formula & symmetry & case & theory & result \\
\hline
Bi1 Cu1 Se3 Sr1 & P21/m & - & r2SCAN shifted to the HSE06 gap + SOC & long-wavelength refractive index 3.10; high-frequency dielectric constant 9.59; refractive index at 589 nm 3.66; Δn (long-wavelength limit) 0.193; 589 nm birefringence 0.264; photon energy at which the direct absorption coefficient reaches 1 μm⁻¹ 1.32 eV \\
Ag4 Au1 Mg5 & P4/mmm & - & r²SCAN & Ag 4d PDOS at EF (states/eV/Ag atom) 0.024; Au 5d PDOS at EF (states/eV/Au atom) 0.040 \\
Ca1 Mg1 P2 Sr1 & Cmc21 & - & r2SCAN+rVV10 & elastic stiffness C11 121 GPa; elastic stiffness C12 37.7 GPa; elastic stiffness C13 28.8 GPa; elastic stiffness C22 96.8 GPa; elastic stiffness C23 35.2 GPa; elastic stiffness C33 56.0 GPa \\
C3 Ga3 Ti2 Zr4 & C2/c & - & r²SCAN & 4d orbital population per Zr atom (occupied states) 2.9; mean energy of the filled zirconium 4d states measured from the Fermi level -2.53 eV; 3d orbital population per Ti atom (occupied states) 2.7; mean energy of the filled titanium 3d states measured from the Fermi level -2.10 eV; 4s orbital population per Ga atom (occupied states) 1.2; mean energy of the filled gallium 4s states measured from the Fermi level -5.99 eV \\
Sr3Mg4Pd4 & Immm & - & r²SCAN & elastic stiffness C11 76.7 GPa; elastic stiffness C12 46.4 GPa; elastic stiffness C13 34.9 GPa; elastic stiffness C22 73.8 GPa; elastic stiffness C23 31.8 GPa; elastic stiffness C33 85.3 GPa \\
Co3 Ga1 Zr3 & Cmcm & - & r²SCAN & resistivity–mean free path product along the worst axis 26.0 ×10⁻¹⁶ Ω m² \\
Ac3 Ce1 O6 & R-3 & - & r2SCAN+U & spontaneous magnetization 0.059 T \\
B4 Sc1 Y1 & P6/mmm & - & r²SCAN & imaginary part of the interband dielectric function at 3 eV 9.8; imaginary part of the interband dielectric function at 5 eV 8.0 \\
BaAg2S2 & P-3m1 & - & r2SCAN shifted to the HSE06 gap & index of refraction at 589 nm for light polarized perpendicular to the c-axis 2.75; index of refraction along c at a wavelength of 589 nm 2.77 \\
Br6 Np1 Sn1 & P-31c & 237Np Mössbauer resonance & r²SCAN & Np isomer shift relative to NpAl2 0.00 mm/s \\
Ba2Pt3CuSb4 & P-4m2 & - & r²SCAN & optical dielectric constant (real part, 633 nm) 0.05; imaginary part of the dielectric function at 633 nm 9.7 \\
Cu1 K1 O4 P1 & P21 & - & r²SCAN & compression modulus 54 GPa \\
Rh1 Zn6 & Cmmm & - & r²SCAN & calculated energy gap 0.0 eV \\
In3 La2 Y1 & P4/mmm & - & r²SCAN & EFG tensor eigenvalue Vzz for La -2.70 ×10²¹ V/m²; EFG asymmetry parameter η at the La site 0.00; magnitude of CQ(La) 13.4 MHz; highest nuclear quadrupole resonance frequency of lanthanum 2.88 MHz; EFG tensor eigenvalue Vzz for Y 1.72 ×10²¹ V/m²; EFG asymmetry parameter η at the Y site 0.00 \\
Fe1 Ir1 Sc1 Zr1 & F-43m & 193Ir Mössbauer resonance & r²SCAN & δ(Ir) relative to metallic Ir 2.12 mm/s \\
Pd3Pt2In2 & C2/m & - & r²SCAN & average Pd Bader charge -0.23 e; average Pt Bader charge -0.56 e; average In Bader charge 0.91 e \\
Np1 O6 Y2 & Immm & - & r2SCAN+U & nearest-neighbour bond length d(Np–O) 2.13 Å; nearest-neighbour bond length d(Y–O) 2.28 Å \\
Ir1 Pt1 Ru1 Ti1 & Pmmm & - & r²SCAN & abs. cross section per particle volume (small sphere in water, 400–700 nm) 6.2 μm²/μm³; abs. cross section per particle volume (small sphere in water, 700–1350 nm) 3.5 μm²/μm³ \\
Ag3 Al2 Zr2 & Cmmm & - & r²SCAN & Zr 4d PDOS at EF (states/eV/Zr atom) 0.89; Ag 4d PDOS at EF (states/eV/Ag atom) 0.061; Al 3p PDOS at EF (states/eV/Al atom) 0.15 \\
Ag5 F2 O4 Se1 & Amm2 & - & r²SCAN & 4d orbital population per Ag atom (occupied states) 9.9; mean energy of the filled silver 4d states measured from the Fermi level -3.43 eV; 4p orbital population per Se atom (occupied states) 1.5; mean energy of the filled selenium 4p states measured from the Fermi level -8.77 eV; 2p orbital population per O atom (occupied states) 4.7; mean energy of the filled oxygen 2p states measured from the Fermi level -5.75 eV \\
Ag2 Au7 & P-31m & - & r²SCAN & calculated band gap including spin-orbit coupling 0.00 eV \\
Ac2Ta2O7Cl2 & C2/m & - & r²SCAN & 2p orbital population per O atom (occupied states) 4.8; normalized first moment of the occupied O 2p projected density of states about the VBM -2.11 eV; 3p orbital population per Cl atom (occupied states) 5.3; normalized first moment of the occupied Cl 3p projected density of states about the VBM -1.51 eV \\
SrNi2TeO6 & R3 & - & HSE & size of the largest magnetic moment inside any nickel atomic sphere 1.71 μ_B \\
C2H12Br4HgN6 & C2/c & - & r2SCAN+rVV10 & calculated energy gap 3.2 eV \\
La6AsS5 & C2/m & - & r2SCAN+rVV10 & mean La Bader volume 22.7 Å³; mean As Bader volume 33.2 Å³; mean S Bader volume 28.4 Å³ \\
Ce1 Ir1 Mn1 Si2 & I-4m2 & - & r²SCAN & 5d orbital population per Ir atom (occupied states) 8.1; mean energy of the filled iridium 5d states measured from the Fermi level -3.46 eV; 3p orbital population per Si atom (occupied states) 2.9; mean energy of the filled silicon 3p states measured from the Fermi level -3.68 eV \\
Al3 Hf5 & P63/mcm & - & r²SCAN & calculated band gap including spin-orbit coupling 0.00 eV \\
AcFeTeO6 & P-31c & - & r2SCAN+U & average Fe Bader charge 1.94 e; average Ac Bader charge 2.44 e; average Te Bader charge 3.43 e; average O Bader charge -1.30 e \\
Rb3PbGe2Cl9 & P-3m1 & - & HSE & calculated Eg^dir 1.63 eV; calculated band gap including spin-orbit coupling 1.00 eV; calculated direct band gap with SOC 1.00 eV \\
Bi1 Cs2 Cu3 F12 & R-3m & - & r²SCAN & volume 16 Å^3/atom \\
Au2 Ba1 Ga2 Hf1 & P-6m2 & - & r²SCAN & resistivity–mean free path product along the worst axis 34.3 ×10⁻¹⁶ Ω m² \\
As1 Ba1 K1 S3 & P21/c & - & r2SCAN+rVV10 & 3p orbital population per K atom (occupied states) 6.0; normalized first moment of the occupied K 3p projected density of states about the VBM -13.43 eV; 5p orbital population per Ba atom (occupied states) 6.0; normalized first moment of the occupied Ba 5p projected density of states about the VBM -12.07 eV; 4s orbital population per As atom (occupied states) 1.7; normalized first moment of the occupied As 4s projected density of states about the VBM -10.59 eV \\